First-principles data

At the rev-vdW-DF2//r2SCAN+rVV10 level, HF adsorbed on bare GaN(10-10) (coverage 1.01 per nm², reacted: split into F (on Ga) and H (on N), 1 F-H bond opened) (remark: not checked against measurements) shows a reactive adsorption energy from the gas (negative if exothermic) of -2.54 eV.

At the HSE06-D3//r2SCAN+rVV10 level, NF3 on an a-Al2O3 slab with a surface density of 7.2 F per nm² (coverage 0.90 per nm², reacted: split into NO (with O from the surface, unbound) and 3 × F (on Al), 3 F-N bonds opened) (remark: not checked against measurements; one small patch, and a learned potential made the glass; the surface is metastable, as it has a lower form; other products may be lower) shows a reactive adsorption energy from the gas (negative if exothermic) of -4.42 eV.

At the rev-vdW-DF2 level, the NO adsorption complex on clean Ti(0001) (coverage 0.84 per nm², reacted: split into N (on Ti) and O (on Ti), 1 N-O bond opened) (remark: the same calculation in r2SCAN+rVV10 missed its lab check; the program warned about an electronic state; other products may be lower) shows a reactive adsorption energy from the gas (negative if exothermic) of -9.98 eV.

At the RPBE-D3//r2SCAN+rVV10 level, H2O2 on hydroxylated monoclinic ZrO2(-111) with 4.5 bridging OH per nm² (coverage 0.75 per nm², reacted: split into O2H (on Zr) and H (on O), 1 O-H bond opened) (remark: not checked against measurements; other products may be lower) shows a reactive adsorption energy from the gas (negative if exothermic) of -1.14 eV.

At the vdW-DF2 level, the SiCl2 adsorption complex on clean Cu(111) (coverage 1.14 per nm², reacted: split into SiCl (on Cu) and Cl (on Cu), 1 Si-Cl bond opened) (remark: the same calculation in r2SCAN+rVV10 missed its lab check; other products may be lower) shows a reactive adsorption energy from the gas (negative if exothermic) of -1.01 eV.

At the HSE06-D3//r2SCAN+rVV10 level, the ClF3 adsorption complex on OH-covered amorphous HfO2, with 6.7 OH groups/nm² (coverage 0.84 per nm², reacted: split into FCl (unbound) and 2 × F (on Hf), 2 Cl-F bonds opened) (remark: not checked against measurements; one small patch, and a learned potential made the glass; other products may be lower) shows a reactive adsorption energy from the gas (negative if exothermic) of -3.18 eV.

At the r2SCAN+rVV10 level, SiH2(NEt2)2 adsorbed on Ru(0001), with a full layer of H in fcc hollows (coverage 0.63 per nm², reacted: SiC8H23N2 (with H from the surface, on Ru)) (remark: not checked against measurements; other products may be lower) shows a reactive adsorption energy from the gas (negative if exothermic) of -1.39 eV.

According to ωB97M-V//r2SCAN+rVV10, InMe3 adsorbed on amorphous SiO2 with 4.1 Si-CH3 per nm² (coverage 0.69 per nm², reacted: split into InC2H6 (on O) and CH3 (on Si), 1 In-C bond opened) (remark: not checked against measurements; one small patch, and a learned potential made the glass; other products may be lower) has a reactive adsorption energy from the gas (negative if exothermic) of -1.62 eV.

According to vdW-DF2, trisilylamine adsorbed on bare Ta(110) (coverage 0.81 per nm², reacted: split into Si3NH3 (on Ta) and 6 × H (on Ta), 6 Si-H bonds opened) (remark: the same calculation in r2SCAN+rVV10 missed its lab check) has a reactive adsorption energy from the gas (negative if exothermic) of -5.55 eV.

According to RPBE-D3//r2SCAN+rVV10, Al(CH3)2Cl on mono-Cl-terminated Ge(100)-2×1 (one Cl per dimer atom) (coverage 0.78 per nm², reacted: split into AlCH3Cl2 (with Cl from the surface, on Cl) and CH3 (on Ge), 1 Al-C bond opened) (remark: not checked against measurements; counts from the monomer, though the vapour can be largely dimers; other products may be lower) has a reactive adsorption energy from the gas (negative if exothermic) of -1.18 eV.

At the HSE06-D3//r2SCAN+rVV10 level, SiH2I2 on hydroxylated bixbyite Y2O3(111) with 3.1 bridging OH per nm² (coverage 0.52 per nm², reacted: split into SiH2 (on O) and 2 × I (on Y), 2 I-Si bonds opened) (remark: not checked against measurements; other products may be lower) shows a reactive adsorption energy from the gas (negative if exothermic) of -5.44 eV.

According to rev-vdW-DF2//r2SCAN+rVV10, OH on mono-F-terminated Si(100)-(2×1), both dimer atoms carrying one F each (coverage 0.85 per nm², reacted: its O on 2 Si, inserted into a surface bond, and in the surface 1 Si-Si bond opened) (remark: not checked against measurements; electrons probably enter the slab's conduction band, so it's sensitive to the cell and method; other products may be lower) has a reactive adsorption energy from the gas (negative if exothermic) of -3.42 eV.

At the vdW-DF2 level, AlMe3 adsorbed on TiN(111), with a full layer of O in the places of the next N (coverage 1.08 per nm², reacted: split into AlC2H6 (on O) and CH3 (on Ti), 1 Al-C bond opened) (remark: not checked against measurements; an idealized termination; counts from the monomer, though the vapour can be largely dimers; other products may be lower) shows a reactive adsorption energy from the gas (negative if exothermic) of -1.91 eV.

At the vdW-DF2 level, SiMe2Cl2 adsorbed on bare W(110) (coverage 0.88 per nm², reacted: split into SiC2H6 (on W) and 2 × Cl (on W), 2 Si-Cl bonds opened) (remark: the same calculation in r2SCAN+rVV10 missed its lab check; other products may be lower) shows a reactive adsorption energy from the gas (negative if exothermic) of -1.98 eV.

At the ωB97M-V//r2SCAN+rVV10 level, ZnEt2 adsorbed on bare rutile TiO2(110) (coverage 0.87 per nm², reacted: split into ZnC2H5 (on O) and C2H5 (on Ti), 1 Zn-C bond opened) (remark: not checked against measurements; depends on the slab's thickness; other products may be lower) shows a reactive adsorption energy from the gas (negative if exothermic) of -1.61 eV.

According to RPBE-D3//r2SCAN+rVV10, AlMe2Cl adsorbed on bare β-Si3N4(0001) (coverage 0.67 per nm², reacted: split into Al (on N), 2 × CH3 (on Si) and Cl (on Si), 2 Al-C and 1 Al-Cl bonds opened) (remark: not checked against measurements; counts from the monomer, though the vapour can be largely dimers; the surface is metastable, as it has a lower form; other products may be lower) has a reactive adsorption energy from the gas (negative if exothermic) of -6.27 eV.

At the r2SCAN+rVV10 level, the SiBr4/NiAl(110) adsorption system with a bare substrate (coverage 1.08 per nm², reacted: split into SiBr3 (on Al and Ni) and Br (on Al and Ni), 1 Br-Si bond opened) (remark: this method missed its lab check; other products may be lower) shows a reactive adsorption energy from the gas (negative if exothermic) of -2.12 eV.

At the rev-vdW-DF2//r2SCAN+rVV10 level, NF3 adsorbed on a bare amorphous InGaZnO4 slab (coverage 0.86 per nm², reacted: split into NO (with O from the surface, on O), F (on In and Zn) and 2 × F (on Ga), 3 F-N bonds opened) (remark: not checked against measurements; one small patch, and a learned potential made the glass; other products may be lower) shows a reactive adsorption energy from the gas (negative if exothermic) of -5.47 eV.

According to r2SCAN+rVV10, CF2 on 2×1-reconstructed Si0.5Ge0.5(100) with both atoms of each dimer capped by one H (coverage 0.82 per nm², reacted: its C on 1 Ge and 1 Si, inserted into a surface bond, and in the surface 1 Ge-Si bond opened) (remark: not checked against measurements; one random arrangement of the alloy; other products may be lower) has a reactive adsorption energy from the gas (negative if exothermic) of -2.35 eV.

According to HSE06-D3//r2SCAN+rVV10, HBr adsorbed on hydroxylated β-Ga2O3(010), with 5.8 terminal OH and 5.8 bridging OH per nm² (coverage 0.73 per nm², reacted: split into Br (on Ga) and H (on O), 1 Br-H bond opened) (remark: not checked against measurements; other products may be lower) has a reactive adsorption energy from the gas (negative if exothermic) of -1.56 eV.

At the rev-vdW-DF2 level, O3 on the bare Ta-terminated θ-TaN(0001) surface (coverage 1.12 per nm², reacted: split into 3 × O (on Ta), 2 O-O bonds opened) (remark: the same calculation in r2SCAN+rVV10 missed its lab check; the surface is metastable, as it has a lower form) shows a reactive adsorption energy from the gas (negative if exothermic) of -17.89 eV.

According to vdW-DF2, NF3 adsorbed on bare Mo(110) (coverage 0.89 per nm², reacted: split into N (on Mo) and 3 × F (on Mo), 3 F-N bonds opened) (remark: the same calculation in r2SCAN+rVV10 missed its lab check; other products may be lower) has a reactive adsorption energy from the gas (negative if exothermic) of -12.18 eV.

At the ωB97M-V//r2SCAN+rVV10 level, HF adsorbed on AlN(0001) with OH on 3/4 of the top Al atoms and H2O on the remaining 1/4 (coverage 1.00 per nm², reacted: split into F (unbound) and H (on O), 1 F-H bond opened) (remark: not checked against measurements; the slab has an unscreened polarization field; the surface is metastable, as it has a lower form; other products may be lower) shows a reactive adsorption energy from the gas (negative if exothermic) of -0.76 eV.